DFT-r2SCAN run on GaSnO(BO3) (Pnma) finished: centre of the most intense infrared absorption band = 1232 cm⁻¹, highest infrared intensity among the vibrational modes = 1829 km/mol, total infrared absorption intensity = 6378 km/mol, highest infrared-active longitudinal optical mode frequency = 1336 cm⁻¹